G0W0 with spin-orbit coupling run on CaAl2Si2-type Mg2BaAs2 finished: theoretical band gap E_g = 2.0 eV
r2SCAN+rVV10 run on hexagonal GaLuO3 (space group P63cm) finished: theoretical band gap E_g = 3.3 eV
DFT-r2SCAN run on tetragonal AlNbIr2 (space group I4/mmm) finished: theoretical band gap E_g = 0.0 eV
DFT-r2SCAN run on trigonal IrAl2O6 (space group P321) finished: theoretical band gap E_g = 0.7 eV